Simulation summary

Crystal	Space group	Method	Result
Co₂Hf₂Si	Cmmm	r²SCAN	mean Bader charge on hafnium atoms 1.47 e; mean Bader charge on cobalt atoms -1.15 e; mean Bader charge on silicon atoms -0.63 e
Np₃LaK₄S₈	R3̄m	r²SCAN+rVV10	mean Bader charge on potassium atoms 0.80 e; mean Bader charge on lanthanum atoms 1.89 e; mean Bader charge on neptunium atoms 1.88 e; mean Bader charge on sulfur atoms -1.34 e
ZnPd₂Mg₈	Cm	r²SCAN	mean Bader charge on magnesium atoms 1.41 e; mean Bader charge on palladium atoms -4.01 e; mean Bader charge on zinc atoms -3.21 e
WK₂Br₄Cl₂	C2/m	r²SCAN+U+rVV10	mean Bader charge on potassium atoms 0.88 e; mean Bader charge on tungsten atoms 1.94 e; mean Bader charge on bromine atoms -0.60 e; mean Bader charge on chlorine atoms -0.64 e
Al₅Pd₄Hf	P4/mmm	r²SCAN	mean Bader charge on hafnium atoms 0.64 e; mean Bader charge on palladium atoms -1.85 e; mean Bader charge on aluminum atoms 1.36 e
GePO₄F	Pnma	r²SCAN	mean Bader charge on germanium atoms 2.75 e; mean Bader charge on phosphorus atoms 3.92 e; mean Bader charge on oxygen atoms -1.48 e; mean Bader charge on fluorine atoms -0.75 e
Al₂Pt₃Y	P6₃/mmc	r²SCAN	mean Bader charge on yttrium atoms 1.86 e; mean Bader charge on platinum atoms -1.98 e; mean Bader charge on aluminum atoms 2.04 e
C7H5NO5	P-1	r²SCAN+rVV10	mean Bader charge on carbon atoms 0.38 e; mean Bader charge on hydrogen atoms 0.34 e; mean Bader charge on oxygen atoms -0.93 e; mean Bader charge on nitrogen atoms 0.34 e
AgYSeS	R3̄m	r²SCAN	mean Bader charge on silver atoms 0.32 e; mean Bader charge on yttrium atoms 2.02 e; mean Bader charge on selenium atoms -1.02 e; mean Bader charge on sulfur atoms -1.32 e
SrZnZr2N4	Cmcm	r²SCAN	mean Bader charge on strontium atoms 1.49 e; mean Bader charge on zinc atoms 0.95 e; mean Bader charge on zirconium atoms 2.33 e; mean Bader charge on nitrogen atoms -1.78 e
CoFeMn₁₄	P4/mmm	r²SCAN	mean Bader charge on manganese atoms 0.07 e; mean Bader charge on iron atoms -0.39 e; mean Bader charge on cobalt atoms -0.62 e
Mg2Co12P7	P-6	r²SCAN	mean Bader charge on magnesium atoms 1.69 e; mean Bader charge on cobalt atoms 0.10 e; mean Bader charge on phosphorus atoms -0.66 e
BaAu4Bi4	P42/nmc	r²SCAN+rVV10	mean Bader charge on barium atoms 1.40 e; mean Bader charge on gold atoms -0.67 e; mean Bader charge on bismuth atoms 0.32 e
In₂Zn₂Pd₄Ba₃	P3̄m1	r²SCAN	mean Bader charge on barium atoms 1.23 e; mean Bader charge on palladium atoms -1.04 e; mean Bader charge on zinc atoms -0.13 e; mean Bader charge on indium atoms 0.37 e
ZrBaN₂	P4/nmm	r²SCAN	mean Bader charge on barium atoms 1.39 e; mean Bader charge on zirconium atoms 2.21 e; mean Bader charge on nitrogen atoms -1.80 e
Pd5AuBi	P4/mmm	r²SCAN	mean Bader charge on palladium atoms -0.10 e; mean Bader charge on gold atoms -0.17 e; mean Bader charge on bismuth atoms 0.65 e
CaPd6In5	Cmmm	r²SCAN	mean Bader charge on calcium atoms 1.34 e; mean Bader charge on palladium atoms -0.68 e; mean Bader charge on indium atoms 0.54 e
1T-chromium ditelluride	P3̄m1	r²SCAN+rVV10	mean Bader charge on chromium atoms 0.93 e; mean Bader charge on tellurium atoms -0.46 e
C₄H₆CdO₂S₄	C2/c	r²SCAN+rVV10	mean Bader charge on cadmium atoms 1.02 e; mean Bader charge on hydrogen atoms 0.08 e; mean Bader charge on carbon atoms 0.29 e; mean Bader charge on oxygen atoms -1.13 e; mean Bader charge on sulfur atoms -0.09 e
La4PtAl12	Im-3m	r²SCAN	mean Bader charge on lanthanum atoms 1.06 e; mean Bader charge on platinum atoms -3.25 e; mean Bader charge on aluminum atoms -0.08 e
Sc₄Ba₃O₉	R3̄	r²SCAN	mean Bader charge on barium atoms 1.53 e; mean Bader charge on scandium atoms 2.05 e; mean Bader charge on oxygen atoms -1.42 e
RuYLa₂Sr	P4/mmm	r²SCAN	mean Bader charge on strontium atoms 0.92 e; mean Bader charge on lanthanum atoms 0.59 e; mean Bader charge on yttrium atoms 0.48 e; mean Bader charge on ruthenium atoms -2.48 e
Sr₃TeSe₂	Immm	r²SCAN+rVV10	mean Bader charge on strontium atoms 1.50 e; mean Bader charge on tellurium atoms -1.46 e; mean Bader charge on selenium atoms -1.52 e
ZnPtTi₂	I4/mmm	r²SCAN	mean Bader charge on titanium atoms 1.23 e; mean Bader charge on platinum atoms -2.00 e; mean Bader charge on zinc atoms -0.46 e